amorphous phase of Zr₂Al₂O₇, one Kr atom by PBE0-D3(BJ) on r²SCAN+rVV10 geometries (remark: not checked against measurements; a learned potential made the glass; in some cells the gas only turns or shifts at the saddle, or a lower path may be missing, or what the saddle joins is unconfirmed, or the barrier is only a lower bound for its path) -> median Ea for permeation (highest transition state on the easiest route through the glass vs. the free gas, n = 5 cells) 6.02 eV, median migration energy Em of 5 model cells (deepest site to the peak of the lowest-barrier path across the glass) 4.24 eV